First-principles data

1. short-circuited W(110)/Pca2_1-Hf0.5Zr0.5O2(001)/W(110) heterostructure, 8 cation planes thick, ordered alloy, bcc W strained to fit the film, abrupt single-domain model, polarization counted from cubic fluorite, with 1 O added for each outermost cation at its top interface, polarized toward the top interface: r2SCAN+rVV10 (remark: not checked against measurements) Ez in the film (+z along the out-of-plane polarization) -0.4 MV/cm
2. isolated neutral Mo–Os diatomic system, lowest-energy state found, μ > 0 for Os(δ+) polarity: scalar-relativistic r2SCAN dipole moment at R = 1.4 Å -0.73 D, dipole moment at R = 1.5 Å -0.59 D, dipole moment at R = 1.6 Å -0.50 D, dipole moment at R = 1.8 Å -0.68 D, dipole moment at R = 2 Å -1.22 D
3. cubic zinc-blende GaN with 25% of the cations substituted by Zn and 25% by Si, σ = 0, single SQS configuration, Ga24Zn12Si12N48: r2SCAN+rVV10 mean qB(Ga) 1.66 e, mean qB(Si) 3.14 e, mean qB(Zn) 1.11 e, mean qB(N) -1.89 e
4. GaEt3 adsorbed on amorphous Si3N4 with 4.3 NH2 and 4.3 NH per nm², coverage 0.86 per nm², intact: ωB97M-V//r2SCAN+rVV10 (remark: not checked against measurements; one small patch, and a learned potential made the glass; the surface is metastable, as it has a lower form) E_ads (negative for stable adsorption) -1.41 eV
5. (3 NH2 + 1 NH3) per 4 top Al atoms on AlN(0001), reaction N-H* + HfCp2Me2 → N-Hf(C5H5)2Me* + CH4 (HfCp2Me2 = bis(cyclopentadienyl)dimethylhafnium), 1.00 nm² supercell, gas pressure 10 Pa: transition-state theory on rev-vdW-DF2//r2SCAN+rVV10 (remark: this method missed its lab check on sticking probabilities; a higher saddle may lie on the way; an approximate top, which may be no true saddle; the polar slab has an unscreened field; the saddle may be that of another motion; with estimated vibrations) Arrhenius Ea of the reaction from the adsorbed state at 250 °C 2.17 eV, log10 of the forward rate constant from the adsorbed state (s⁻¹) at 250 °C -8.9, log10 of the reverse rate constant in s⁻¹ at 250 °C -4.6, log10 of the reaction probability at 250 °C -21.6
6. wurtzite ZnO (P63mc), Au_Zn center: HSE06 ZPL (h⁺ capture at q = -1) 1.53 eV, relaxation energy for hole capture in charge state -1 0.67 eV, average phonon energy for hole capture in charge state -1 47 meV, lower bound on the Huang–Rhys factor S for hole capture in charge state -1 14.3, classical hole capture barrier (q = -1) 0.28 eV, PL peak position for radiative hole capture by the -1 charge state 0.86 eV
7. acetylacetonate species RuO(acac) adsorbed on the (10-11) face of ruthenium, acac: acetylacetonate: r2SCAN+rVV10//rev-vdW-DF2 (remark: the same calculation in rev-vdW-DF2 missed its lab check) ΔEf [Ru(s), CH4(g), H2O(g), H2(g) reference] 3.85 eV
8. rutile TiO2 with 2 La for Ti and 1 O vacancy in 8 formula units, lowest arrangement found, (110) film at -2% biaxial strain, space group P1, the ideal rutile cell's axes a ≤ b, single domain at 0 K and fixed strain: r2SCAN+rVV10 with PBEsol's Born charges and ε∞ (remark: this method missed its lab check; the rutile cell is probably only metastable; the rutile cell is partly reconstructed; for one orientation of the dopants; undoped rutile TiO2 comes out much too soft) directionally averaged static relative permittivity εr 23.1, out-of-plane static dielectric constant 13.6, total (electronic + ionic) dielectric constant along a 20.2, zero-frequency dielectric constant for E ∥ b 20.6, static permittivity εc 28.7
9. bare NiAl(110), P atom (bonded to 2 Ni and 2 Al of the surface) of reacted PCl3 (split into P (on Al and Ni) and 3 × Cl (on Al and Ni)), coverage 1.08 per nm²: r2SCAN ΔSCF on r2SCAN+rVV10 geometries (remark: its lab check passed, but had no case like this; other products may be lower) binding energy Eb of the phosphorus 2p3/2 level with respect to the Fermi energy after calibration to one experimental line 127.85 eV
10. InGaZnO4 (P2/m), V_In–Li_Zn pair, with an ordered cation distribution, In sublattice site surrounded by 6 O at 2.19 Å on average, net spin moment 2 μB when the charge is 0 and 1 μB when it is -1: HSE06 (remark: the same atoms are lower as another defect) mass-weighted structural difference ΔQ = (Σ mi ΔR_i²)^½ between charge states 0 and -1 3.00 amu^½ Å, largest atom displacement on changing charge state, 0/-1 0.20 angstrom
11. I atom elimination from GeOI2 upon gas-phase electron capture to leave the GeOI⁻ anion: ωB97M-V//ωB97X-D3(BJ) (remark: not checked against measurements) thermochemical threshold at 0 K -1.68 eV
12. otherwise Cl-covered Ge(001) with a (2×1) reconstruction, reaction SiH2Cl2(g) → SiH2Cl* + Cl* (dissociative adsorption) at the two atoms of one dimer (bare Ge and bare Ge), 2.56 nm² surface cell: HSE06-D3(BJ)//r2SCAN+rVV10 (remark: not checked against measurements) adsorption energy before reaction (negative if bound) -0.84 eV, reaction energy from separated reactants to product -1.58 eV
13. the reaction CHCCHCO* → CHCCH* + CO* on Rh(111): optB88-vdW//rev-vdW-DF2 (remark: not checked against measurements) energy of reaction with all species adsorbed separately -0.73 eV
14. addition reaction OsO4 + CH4 → OsO2(CH3O)(OH) in the gas phase: ωB97M-V//ωB97X-D3(BJ) quantum tunnelling correction factor at 100 °C from the Eckart model for the highest transition state 4.5, quantum tunnelling correction factor at 200 °C from the Eckart model for the highest transition state 2.3, quantum tunnelling correction factor at 300 °C from the Eckart model for the highest transition state 1.7, quantum tunnelling correction factor at 400 °C from the Eckart model for the highest transition state 1.5
15. cyclo[C(CH2CH3)CH2CH2CHCH] adsorbate on the Si-terminated (111) surface of NiSi2: rev-vdW-DF2 smallest bond length between C of the adsorbate and Si of the surface 1.94 angstrom, largest C-C bond length inside the adsorbate 1.55 angstrom
16. Ga-As hydrolysis step in acidic wet etching of GaAs (modeled by the Ga(OH)2(H2O)-AsH2 cluster) with aqueous H3O⁺, reactants plus 3 explicit H2O, etchant conc. 1 M, hydrolysis route: r2SCAN-D4/SMD//B3LYP-D4 (remark: this method missed its lab check; in ωB97M-V/SMD it lies below a neighboring minimum, so is no barrier from that side; includes the metal's uptake of water; the metal may hold too few waters) ΔG‡(TS2) with respect to the separated reactants for Ga–As bond scission at 25 °C 3.8 kJ mol⁻¹
17. the reaction cyclo[CH(SiH2)CHCHCHCH]* → cyclo[CH(SiH)CHCHCHCH]* + H* on Co/Si-terminated CoSi(100): harmonic transition-state theory on optB88-vdW//rev-vdW-DF2 (remark: the same calculation in rev-vdW-DF2 missed its lab check on barriers) log10(kf/s⁻¹) at 200 °C 9.8, log10(kf/s⁻¹) at 300 °C 10.5, log10(kf/s⁻¹) at 400 °C 11.0
18. third transition state in the aqueous cleavage of the Si-Sn bond of Si(OH)3-SnH3 (a cluster model of SiGeSn) by F⁻, 3 further explicit waters, etchant at 1 mol/L, associative path; at this point: H transfer: ωB97M-V/SMD//B3LYP-D4 IAO partial charge of the central Si 1.95 e, IAO partial charge of the leaving tin atom 0.22 e
19. gas-phase dissociative electron attachment e⁻ + GaCl(NMe3) → GaCl⁻ + NMe3: ωB97M-V//ωB97X-D3(BJ) (remark: not checked against measurements) thermochemical threshold at 0 K 0.40 eV
20. reaction ZrH2Cl(g) + e⁻ → ZrH2⁺(g) + Cl(g) + 2e⁻: B2GP-PLYP-D3(BJ)//ωB97X-D3(BJ) (remark: not checked against measurements; a structure keeps a stray imaginary mode) thermochemical threshold at 0 K 12.35 eV
21. RuHF4(a) + H(a) → RuF4(a) + H2(a) on RuAl(100) (Al-terminated): optB88-vdW//rev-vdW-DF2 (remark: the same calculation in rev-vdW-DF2 missed its lab check) Ea relative to separately adsorbed reactants 1.91 eV
22. non-crystalline RuO2 skin on Ru(0001) carrying 3.8 OH groups per nm² (native oxide of ruthenium, modelled), tricarbonyl(trimethylenemethane)ruthenium adsorbed on a full inhibitor layer of butanethiol (bound by BuSH + OH* → C4H9S* + H2O; 3.8 per nm²), less one molecule per cell,, 1.57 nm² supercell, gas pressure 10 Pa: transition-state theory on optB88-vdW//r2SCAN+rVV10 (remark: not checked against measurements; its electronic state is in doubt; one patch of a glass that a learned potential made; the reference layer relaxed to a lower form; with estimated vibrations) lg θeq for molecular adsorption at 250 °C, with no reactions considered -7.5
23. Cr on Mo's site beside a vacancy of S in free-standing monolayer 2H-MoS2: r2SCAN+rVV10+SOC (remark: such values missed their lab check) transition level ε(0/+) measured from the VBM -0.10 eV, transition level ε(0/+) measured down from the CBM 1.83 eV, ε(+1/0) vs. vacuum -6.22 eV, transition level ε(−/0) measured from the VBM 1.02 eV, transition level ε(−/0) measured down from the CBM 0.71 eV, ε(0/-1) vs. vacuum -5.11 eV
24. gas-phase reaction As(nPr)Cl2 → AsCl2 + nPr: ωB97M(2)//PBE0-D3(BJ) bond dissociation enthalpy at 298 K 265.1 kJ mol⁻¹
25. gas-phase dissociative electron attachment e⁻ + HfCpMe2 → HfMe2⁻ + Cp: B2GP-PLYP-D3(BJ)//ωB97X-D3(BJ) (remark: not checked against measurements) thermochemical threshold at 0 K 4.22 eV
26. 180° domain wall on the (21-30) plane in wurtzite BeO, IDB* inversion domain boundary, kinks every 2½ unit cells, wall step by motion of these kinks, biaxial strain of -4% normal to the c axis: r2SCAN+rVV10 mean bond length dav of Be away from the domain wall 1.606 angstrom, average length of the bonds formed by Be at the domain boundary 1.598 angstrom, mean bond length about Be atoms at the energy maximum along the wall-migration path 1.594 angstrom
27. aqueous-phase reaction of [Cd(NO3)(H2O)5]⁺ with NO3⁻ giving [Cd(NO3)2(H2O)4] + H2O, ligand, in any protonation state: nitrate: PBE0-D3(BJ)/SMD//B3LYP-D4 with no outer waters (remark: the same calculation in ωB97M-V/SMD missed its lab check; the method's mean absolute error on like measurements is 8.8 log units) log10 of the complex formation constant at 25 °C 0.9
28. [HfCl2(OH)2(H2O)2](aq), singlet octahedral complex: ωB97M-V/SMD//B3LYP-D4 with 12 explicit outer waters total outer-water charge (IAO) 0.28 e
29. YAl3N4 (Cm), interstitial Mo, an ordered alloy: r2SCAN (remark: the guest may have taken a host atom's site; this charge state isn't settled) shortest Mo–N bond length, q = +5 1.85 angstrom
30. elementary step cyclo[CH2CH2CH2CH2CH2CH2CHCH]* → cyclo[CH2CH2CH2CHCH2CH2CHCH]* + H* over Si-terminated IrSi(011) (lattice parameters b < a < c): harmonic transition-state theory on RPBE//rev-vdW-DF2 log10(kf/s⁻¹) at 200 °C -8.8, log10(kf/s⁻¹) at 300 °C -5.1, log10(kf/s⁻¹) at 400 °C -2.4, log₁₀(k_−1/s⁻¹), reverse step, per site with θ = 1 for each reacting adsorbate, T = 300 °C -3.7, reactive sticking coefficient at 300 °C (log10) -23.0
31. bixbyite In2O3 (Ia-3), Mo_In center, q = +3, 6-fold coordinated In site, host In–O bond lengths 2.13–2.23 Å: r2SCAN (remark: such values missed their lab check) average change in oxygen 1s binding energy from its perfect-crystal value for 4 atoms 1.9 Å from the defect center (initial-state approximation) 2.25 eV, average change in oxygen 1s binding energy from its perfect-crystal value for 2 atoms 2.2 Å from the defect center (initial-state approximation) 1.38 eV, average change in oxygen 1s binding energy from its perfect-crystal value for 2 atoms 3.8 Å from the defect center (initial-state approximation) 1.10 eV
32. a 5-layer stack of GaSe in AbbA CaaC AbbA CaaC AbbA stacking, sites lettered from the bottom, anions in capitals: r2SCAN+rVV10 (remark: not checked against measurements) ΔV (electrostatic potential averaged over atomic sites, layer 5 − layer 4, counted from the bottom) -26.5 mV, interlayer charge transfer (electrons moving from layer 4 up to layer 5) 0.76 ×10¹² cm⁻²